According to HSE06 hybrid DFT, a (11-20) film of SrMg2CO (approximately 8 Å thick, indexed in the ordered unit cell, with Ba on the outermost Sr sites) (remark: doubtful: the step to a band edge, which was taken from another method's bands, may not hold here) has an ionization energy of 2.8 eV.
At the DFT (PBEsol) level, the (11-20) surface of LiZnSb (space group P63mc) (6.5 Å film) shows an ionization energy of 4.4 eV.
According to PBEsol+D3(BJ), a sheet of InGaSe2 (space group P-3m1) (3 layers) (remark: doubtful) has an ionization energy of 5.3 eV.
At the WC level, CdSiN2 (11-20) (space group R3m) (thickness t = 7.8 Å) shows an ionization energy of 5.0 eV.